First-principles data

The reaction SiH2Cl* → SiH2* + Cl* (decomposition of an adsorbed fragment; the group's Cl moves to a surface Ge atom that is three or more bonds from its site, and its Si atom bonds to a surface Ge atom that is two bonds from its site) at the two atoms of one dimer (Ge-SiH2Cl and Ge-Cl) on otherwise clean Ge(001)-2×1 with an in-plane strain of −1.5% (periodic surface cell, 2.48 nm²) was studied in r²SCAN+rVV10 (remark: a state with two lone dangling bonds may have a lower, spin-polarized form; the reference surface relaxed to a lower form), where its r(Cl-Ge), bond formed, in the product geometry equals 2.20 Å and its r(Si-Ge), bond formed, in the product geometry equals 2.45 Å.